Relaxed structures from a DFT study of interstitial B at the 90° Shockley partial in C (Fd-3m)

They can include metastable forms and reference structures, such as a clean host or a free molecule. Learned potentials proposed many of the starting structures, and made any amorphous part.

The defect in the dipole's cell (BC576, charge +1), relaxed in r2SCAN:
577
Lattice="12.3639 -12.4029 0.0097 13.8274 12.4029 -0.0127 0 0 10.0687" pbc="T T T"
C 12.922 -10.567 0.017
C 14.334 -10.038 0.017
C 9.92 -8.507 0.009
C 14.275 -8.496 0.011
C 11.367 -7.985 0.01
C 15.697 -7.968 0.006
C 6.928 -6.449 0.007
C 11.34 -6.435 0.008
C 15.68 -6.445 0.004
C 12.795 -5.926 0.007
C 12.813 -4.383 0.007
C 14.274 -3.883 0.004
C 5.4 -3.846 0.002
C 9.896 -3.837 0.004
C 22.797 -2.383 0
C 9.958 -2.285 0.007
C 14.342 -2.344 0.004
C 15.806 -1.858 -0.001
C 2.355 -1.814 0.016
C 11.475 -1.789 0.007
C 24.063 -0.273 -0.003
C 2.192 -0.247 0.034
C 11.63 -0.244 0.018
C 0.703 0.267 0.019
C 4.978 0.316 0.046
C 13.12 0.257 0.008
C 13.262 1.803 0.008
C 17.785 1.753 0.005
C 22.386 1.804 -0.004
C 4.832 1.89 0.005
C 8.998 1.93 0.015
C 19.331 2.247 0.012
C 14.759 2.306 0.006
C 23.82 2.346 -0.003
C 10.432 2.378 0.004
C 19.304 3.826 0.007
C 10.486 3.904 0.001
C 14.825 3.854 0.004
C 11.934 4.398 0.001
C 16.312 4.358 0.005
C 20.777 4.377 0
C 11.952 5.932 -0.001
C 16.322 5.919 0.002
C 9.075 6.437 -0.005
C 13.398 6.443 -0.001
C 17.792 6.442 0.002
C 9.065 7.948 -0.005
C 13.377 7.986 -0.003
C 17.767 8.009 -0.003
C 10.484 8.482 -0.006
C 14.816 8.507 -0.002
C 14.75 10.054 -0.001
C 11.836 10.559 -0.008
C 8.775 0.448 0.172
C 7.273 0.458 0.841
C 6.946 1.943 1.136
C 17.835 -6.446 1.249
C 7.661 -3.81 1.233
C 7.672 -2.23 1.202
C 9.261 -1.738 1.249
C 21.932 -0.314 1.245
C 15.305 0.224 1.245
C 20.439 0.183 1.185
C 8.327 2.475 1.245
C 5.479 4.453 1.226
C 10.753 -10.575 1.272
C 12.177 -10.046 1.274
C 12.109 -8.501 1.27
C 16.422 -8.474 1.259
C 9.169 -7.995 1.269
C 13.543 -7.983 1.269
C 9.14 -6.432 1.264
C 13.52 -6.444 1.266
C 19.279 -5.962 1.255
C 6.183 -5.933 1.267
C 10.607 -5.915 1.267
C 14.961 -5.936 1.264
C 19.277 -4.464 1.26
C 10.618 -4.36 1.266
C 14.976 -4.409 1.264
C 6.169 -4.344 1.258
C 20.707 -3.96 1.259
C 12.1 -3.859 1.267
C 16.419 -3.923 1.262
C 20.685 -2.45 1.253
C 16.462 -2.402 1.263
C 3.125 -2.321 1.274
C 12.167 -2.314 1.269
C 17.887 -1.978 1.285
C 22.068 -1.876 1.258
C 4.586 -1.761 1.282
C 13.656 -1.814 1.264
C 13.798 -0.269 1.261
C 4.434 -0.2 1.343
C 9.515 -0.189 1.31
C 2.889 0.292 1.304
C 10.973 0.283 1.283
C 24.736 0.258 1.259
C 20.146 1.737 1.259
C 11.104 1.833 1.267
C 15.468 1.771 1.252
C 2.711 1.853 1.269
C 12.57 2.329 1.264
C 17.013 2.268 1.253
C 21.606 2.314 1.262
C 4.099 2.4 1.258
C 17.047 3.829 1.263
C 12.639 3.873 1.26
C 21.536 3.867 1.259
C 8.346 3.96 1.252
C 18.546 4.331 1.265
C 9.784 4.429 1.256
C 14.107 4.378 1.259
C 9.795 5.943 1.256
C 14.125 5.925 1.257
C 18.541 5.923 1.261
C 11.231 6.448 1.255
C 15.586 6.44 1.258
C 11.213 7.979 1.253
C 15.563 7.995 1.257
C 12.639 8.501 1.253
C 17.018 8.527 1.257
C 12.577 10.044 1.251
C 13.993 10.572 1.254
C 13.85 12.142 1.257
C 18.143 -0.506 1.426
C 19.535 -0.495 2.086
C 7.37 -0.158 2.315
C 7.018 -1.697 2.45
C 6.205 2.468 2.432
C 12.926 -10.566 2.533
C 14.337 -10.036 2.534
C 9.92 -8.509 2.53
C 14.276 -8.496 2.528
C 11.368 -7.986 2.529
C 15.698 -7.974 2.523
C 6.922 -6.456 2.526
C 15.68 -6.451 2.522
C 11.341 -6.436 2.527
C 17.116 -5.951 2.515
C 8.395 -5.916 2.52
C 12.796 -5.926 2.526
C 12.813 -4.382 2.525
C 17.122 -4.446 2.521
C 8.395 -4.334 2.511
C 18.562 -3.992 2.53
C 14.275 -3.881 2.524
C 5.431 -3.817 2.522
C 9.889 -3.832 2.525
C 18.561 -2.519 2.528
C 22.802 -2.381 2.515
C 9.941 -2.275 2.53
C 14.339 -2.34 2.526
C 5.387 -2.219 2.514
C 19.939 -1.989 2.477
C 15.798 -1.852 2.523
C 2.347 -1.816 2.528
C 11.467 -1.785 2.532
C 15.925 -0.302 2.521
C 24.062 -0.275 2.515
C 2.187 -0.246 2.539
C 11.62 -0.242 2.546
C 17.374 0.15 2.532
C 22.565 0.239 2.508
C 0.71 0.267 2.525
C 13.116 0.259 2.531
C 17.674 1.705 2.518
C 13.261 1.804 2.521
C 22.378 1.802 2.52
C 4.807 1.94 2.524
C 8.967 1.879 2.513
C 19.316 2.173 2.533
C 14.757 2.306 2.514
C 23.821 2.344 2.521
C 10.417 2.356 2.521
C 19.288 3.797 2.528
C 10.478 3.894 2.515
C 14.825 3.856 2.515
C 6.201 3.963 2.468
C 11.93 4.392 2.516
C 16.313 4.362 2.515
C 20.772 4.359 2.52
C 7.631 4.453 2.502
C 11.95 5.928 2.513
C 16.324 5.923 2.515
C 7.635 5.953 2.51
C 9.073 6.448 2.513
C 13.397 6.441 2.514
C 17.799 6.447 2.515
C 9.064 7.964 2.514
C 13.375 7.984 2.512
C 17.777 8.026 2.512
C 10.485 8.486 2.509
C 14.814 8.505 2.513
C 14.747 10.052 2.512
C 11.839 10.56 2.507
C 8.822 0.319 2.552
C 5.028 0.444 2.697
C 19.407 -0.156 3.421
C 6.519 0.452 3.375
C 6.849 1.931 3.668
C 5.483 4.45 3.748
C 10.754 -10.579 3.792
C 12.179 -10.048 3.793
C 12.109 -8.502 3.789
C 16.422 -8.469 3.786
C 9.166 -8.001 3.789
C 13.544 -7.983 3.787
C 9.137 -6.436 3.782
C 13.521 -6.443 3.785
C 17.84 -6.446 3.77
C 19.284 -5.957 3.781
C 6.179 -5.937 3.783
C 10.606 -5.918 3.784
C 14.965 -5.933 3.782
C 19.284 -4.455 3.787
C 10.617 -4.362 3.783
C 14.98 -4.402 3.783
C 6.167 -4.348 3.778
C 12.099 -3.86 3.784
C 16.428 -3.914 3.781
C 20.706 -3.934 3.783
C 7.656 -3.812 3.768
C 16.476 -2.385 3.786
C 20.692 -2.401 3.792
C 3.115 -2.33 3.78
C 12.167 -2.315 3.786
C 7.663 -2.228 3.751
C 17.919 -1.948 3.789
C 22.079 -1.877 3.767
C 4.554 -1.762 3.778
C 13.652 -1.812 3.784
C 9.222 -1.738 3.809
C 18.027 -0.396 3.784
C 13.788 -0.264 3.787
C 21.947 -0.313 3.764
C 4.285 -0.193 3.84
C 15.265 0.236 3.78
C 2.839 0.286 3.808
C 10.923 0.29 3.817
C 24.751 0.254 3.772
C 11.094 1.834 3.785
C 15.44 1.782 3.776
C 2.707 1.857 3.787
C 12.567 2.328 3.779
C 16.97 2.278 3.772
C 21.609 2.302 3.796
C 4.1 2.416 3.785
C 8.292 2.394 3.755
C 17.032 3.835 3.773
C 8.329 3.922 3.76
C 12.637 3.873 3.775
C 21.529 3.86 3.783
C 18.532 4.334 3.779
C 9.774 4.412 3.77
C 14.106 4.377 3.774
C 9.789 5.934 3.769
C 14.124 5.924 3.772
C 18.535 5.922 3.772
C 11.23 6.44 3.768
C 15.585 6.439 3.773
C 11.215 7.969 3.766
C 15.561 7.992 3.771
C 12.642 8.496 3.768
C 17.013 8.522 3.77
C 12.583 10.039 3.767
C 14 10.57 3.77
C 13.864 12.141 3.77
C 9.368 -0.193 3.857
C 20.124 1.759 3.868
C 20.524 0.186 4.157
C 6.427 -0.178 4.83
C 9.914 -8.517 5.049
C 14.277 -8.494 5.046
C 11.364 -7.989 5.047
C 15.7 -7.965 5.041
C 6.919 -6.458 5.044
C 11.338 -6.437 5.044
C 15.685 -6.44 5.039
C 8.393 -5.922 5.037
C 12.796 -5.925 5.043
C 17.125 -5.937 5.032
C 12.812 -4.381 5.043
C 17.139 -4.418 5.038
C 8.398 -4.345 5.027
C 14.276 -3.877 5.041
C 18.588 -3.937 5.046
C 5.398 -3.847 5.036
C 9.893 -3.84 5.04
C 22.817 -2.416 5.027
C 5.339 -2.292 5.027
C 9.956 -2.286 5.042
C 14.34 -2.335 5.042
C 2.356 -1.815 5.05
C 11.471 -1.789 5.042
C 15.805 -1.84 5.04
C 6.793 -1.723 4.961
C 15.941 -0.29 5.034
C 24.089 -0.285 5.025
C 17.439 0.195 5.029
C 22.643 0.192 5.008
C 13.108 0.26 5.043
C 17.665 1.744 5.026
C 13.254 1.806 5.04
C 22.378 1.768 5.05
C 4.833 1.889 5.04
C 8.999 1.929 5.049
C 14.746 2.313 5.038
C 23.816 2.336 5.044
C 6.207 2.447 4.965
C 10.432 2.379 5.038
C 19.263 3.821 5.045
C 10.487 3.905 5.033
C 14.819 3.858 5.035
C 6.197 3.951 4.996
C 7.632 4.44 5.016
C 11.934 4.398 5.033
C 16.305 4.362 5.035
C 20.756 4.356 5.039
C 7.637 5.941 5.022
C 11.953 5.931 5.031
C 16.319 5.92 5.032
C 9.074 6.441 5.026
C 13.398 6.442 5.031
C 17.789 6.44 5.032
C 9.067 7.956 5.031
C 13.378 7.984 5.029
C 17.765 8.008 5.029
C 10.494 8.469 5.02
C 14.817 8.506 5.031
C 14.751 10.052 5.032
C 11.849 10.546 5.022
C 12.927 -10.567 5.054
C 14.337 -10.037 5.053
C 18.624 -2.406 5.062
C 20.07 -1.926 5.127
C 2.195 -0.248 5.07
C 11.625 -0.243 5.053
C 0.709 0.266 5.056
C 4.978 0.315 5.08
C 19.242 2.24 5.068
C 8.776 0.448 5.206
C 20.438 -0.443 5.515
C 7.273 0.457 5.875
C 7.671 -2.231 6.237
C 21.904 -0.448 6.162
C 6.947 1.942 6.171
C 10.753 -10.583 6.308
C 12.178 -10.049 6.309
C 12.108 -8.503 6.305
C 16.423 -8.475 6.293
C 9.15 -8.02 6.303
C 13.544 -7.983 6.303
C 9.128 -6.445 6.298
C 13.522 -6.442 6.3
C 17.838 -6.448 6.282
C 19.282 -5.967 6.288
C 6.178 -5.933 6.301
C 10.601 -5.923 6.301
C 14.966 -5.93 6.298
C 19.287 -4.472 6.295
C 10.614 -4.363 6.301
C 14.983 -4.397 6.297
C 6.167 -4.344 6.292
C 20.717 -3.98 6.32
C 12.097 -3.86 6.302
C 16.433 -3.903 6.294
C 7.659 -3.81 6.267
C 20.72 -2.492 6.346
C 16.487 -2.367 6.294
C 3.125 -2.322 6.309
C 12.164 -2.313 6.304
C 17.933 -1.893 6.295
C 22.116 -1.95 6.293
C 4.585 -1.762 6.317
C 13.651 -1.81 6.301
C 9.261 -1.738 6.283
C 13.784 -0.263 6.302
C 18.058 -0.326 6.265
C 9.515 -0.188 6.346
C 15.269 0.239 6.296
C 24.737 0.249 6.292
C 2.889 0.291 6.34
C 10.972 0.284 6.319
C 11.104 1.834 6.303
C 15.442 1.785 6.298
C 2.712 1.853 6.304
C 21.541 2.226 6.302
C 12.57 2.331 6.302
C 16.969 2.285 6.301
C 4.1 2.4 6.292
C 8.328 2.474 6.279
C 17.029 3.84 6.297
C 21.495 3.825 6.294
C 12.638 3.874 6.296
C 8.347 3.958 6.286
C 18.526 4.347 6.303
C 9.785 4.428 6.289
C 14.106 4.379 6.296
C 5.48 4.452 6.26
C 9.797 5.94 6.289
C 14.125 5.925 6.293
C 18.532 5.928 6.294
C 11.233 6.444 6.289
C 15.585 6.44 6.292
C 11.218 7.97 6.288
C 15.562 7.994 6.291
C 12.643 8.495 6.288
C 17.017 8.526 6.291
C 12.583 10.035 6.286
C 13.996 10.568 6.29
C 13.851 12.138 6.295
C 4.434 -0.201 6.378
C 19.891 1.705 6.356
C 19.515 0.16 6.464
C 7.37 -0.158 7.35
C 17.117 -5.949 7.545
C 17.127 -4.442 7.547
C 8.394 -4.335 7.544
C 18.566 -3.984 7.541
C 18.583 -2.507 7.541
C 5.387 -2.219 7.548
C 7.018 -1.697 7.484
C 24.035 -0.29 7.531
C 17.401 0.183 7.518
C 22.5 0.204 7.5
C 22.347 1.77 7.536
C 8.967 1.879 7.549
C 23.804 2.328 7.544
C 6.205 2.466 7.466
C 6.201 3.961 7.502
C 7.632 4.449 7.536
C 7.636 5.946 7.543
C 13.376 7.983 7.549
C 17.776 8.027 7.548
C 14.814 8.504 7.549
C 14.746 10.051 7.548
C 11.843 10.55 7.544
C 12.926 -10.568 7.567
C 14.336 -10.037 7.568
C 9.91 -8.521 7.559
C 14.276 -8.497 7.561
C 11.362 -7.992 7.56
C 15.698 -7.974 7.556
C 6.919 -6.456 7.558
C 11.338 -6.439 7.559
C 15.682 -6.45 7.554
C 8.392 -5.917 7.553
C 12.795 -5.927 7.558
C 12.813 -4.382 7.558
C 14.277 -3.878 7.555
C 5.43 -3.816 7.556
C 9.888 -3.833 7.559
C 22.817 -2.405 7.558
C 9.94 -2.275 7.565
C 14.343 -2.335 7.555
C 19.968 -1.971 7.603
C 2.346 -1.817 7.564
C 11.466 -1.785 7.568
C 15.805 -1.841 7.551
C 15.942 -0.291 7.551
C 2.185 -0.248 7.575
C 11.62 -0.242 7.585
C 0.705 0.265 7.561
C 8.822 0.319 7.587
C 13.117 0.26 7.574
C 17.661 1.74 7.575
C 13.261 1.806 7.564
C 4.808 1.939 7.558
C 14.757 2.309 7.565
C 19.248 2.25 7.596
C 10.418 2.356 7.557
C 19.264 3.825 7.574
C 10.479 3.893 7.551
C 14.823 3.857 7.558
C 11.931 4.392 7.553
C 16.309 4.365 7.558
C 20.758 4.358 7.553
C 11.95 5.928 7.551
C 16.322 5.926 7.553
C 9.078 6.434 7.552
C 13.397 6.44 7.551
C 17.796 6.451 7.552
C 9.072 7.937 7.557
C 10.493 8.47 7.553
C 5.027 0.443 7.731
C 19.638 -0.483 7.824
C 6.519 0.452 8.409
C 18.197 -0.489 8.581
C 6.849 1.931 8.702
C 10.745 -10.581 8.817
C 12.174 -10.051 8.822
C 12.107 -8.504 8.82
C 16.42 -8.47 8.819
C 9.164 -7.999 8.816
C 13.542 -7.985 8.819
C 9.138 -6.434 8.813
C 13.52 -6.444 8.817
C 17.837 -6.449 8.801
C 19.279 -5.962 8.809
C 6.181 -5.932 8.817
C 10.606 -5.917 8.816
C 14.963 -5.935 8.813
C 19.278 -4.464 8.81
C 10.619 -4.362 8.815
C 14.979 -4.405 8.812
C 6.168 -4.346 8.811
C 20.71 -3.965 8.822
C 12.1 -3.86 8.816
C 16.424 -3.917 8.806
C 7.657 -3.81 8.802
C 20.686 -2.461 8.821
C 16.474 -2.391 8.802
C 3.115 -2.331 8.815
C 12.17 -2.315 8.819
C 7.664 -2.227 8.785
C 17.909 -1.958 8.77
C 22.068 -1.884 8.807
C 4.554 -1.762 8.813
C 13.658 -1.813 8.817
C 9.223 -1.738 8.843
C 13.806 -0.267 8.826
C 21.928 -0.321 8.796
C 15.31 0.228 8.828
C 20.44 0.189 8.83
C 2.838 0.285 8.842
C 24.721 0.254 8.801
C 20.13 1.749 8.829
C 11.095 1.834 8.822
C 15.466 1.776 8.83
C 2.706 1.856 8.82
C 12.569 2.328 8.818
C 16.998 2.28 8.832
C 21.593 2.309 8.806
C 4.099 2.415 8.819
C 8.291 2.393 8.79
C 17.039 3.838 8.818
C 8.329 3.921 8.796
C 12.638 3.872 8.814
C 21.532 3.864 8.807
C 5.482 4.447 8.781
C 9.775 4.408 8.807
C 14.107 4.377 8.814
C 18.536 4.353 8.822
C 9.791 5.927 8.808
C 14.125 5.924 8.811
C 18.535 5.93 8.813
C 11.231 6.439 8.809
C 15.585 6.439 8.811
C 11.215 7.97 8.808
C 15.561 7.992 8.808
C 12.641 8.497 8.807
C 17.013 8.523 8.807
C 12.581 10.042 8.805
C 13.996 10.57 8.807
C 13.851 12.139 8.804
C 4.285 -0.193 8.875
C 9.369 -0.193 8.892
C 10.924 0.29 8.854
C 6.427 -0.178 9.864
C 6.794 -1.723 9.996
C 20.017 -0.442 10.032
C 6.207 2.447 9.999
C 6.196 3.952 10.031
C 8.399 -5.914 10.07
C 17.119 -5.944 10.063
C 17.125 -4.433 10.066
C 8.401 -4.342 10.06
C 18.569 -3.957 10.067
C 18.567 -2.457 10.065
C 5.339 -2.291 10.061
C 19.985 -1.935 10.065
C 16.007 -0.339 10.065
B 17.724 0.162 10.058
C 22.593 0.234 10.055
C 7.63 4.441 10.051
C 7.634 5.943 10.056
